First-principles data

| formula | symmetry | system | method | remark | result |
|---|---|---|---|---|---|
| Al3Nb | I4/mmm | antisite disorder, D022 structure, long-range order parameter 0.50, where 1 is ordered and 0 random | GGA-PBEsol | a cell changed shape, which a film might not allow | typical spacing from one niobium atom to the closest other niobium atom 2.86 Å; typical nearest-neighbor distance from Nb to Al 2.75 Å; typical spacing from one aluminum atom to the closest other aluminum atom 2.76 Å |
| NbSi$_{2}$ | P6$_{2}$22 | Si randomly substituted for Nb, concentration 10% on the niobium sublattice, 3.2 per 100 sites overall | GGA-PBEsol | many defects may have changed form on relaxing | typical spacing from one niobium atom to the closest other niobium atom 3.22 Å; typical nearest-neighbor distance from Nb to Si 2.60 Å; typical spacing from one silicon atom to the closest other silicon atom 2.55 Å |